interstitial H near the interface of SiO2 on Ge(001), 0.4 Å into the amorphous SiO2 from interface 2, bonded to 1 O at charge +1, bonded to 1 O at charge -1 / HISS (remark: one site in one model; includes a wider rearrangement of the stack; its rebonding leaves an atom further out short of a bond; the H stays a proton, with its electrons on the stack's own atoms; its depth differs with its charge; the same calculation in HSE06 missed its lab check) / transition level above valence band of Ge (+1/-1) 0.77 eV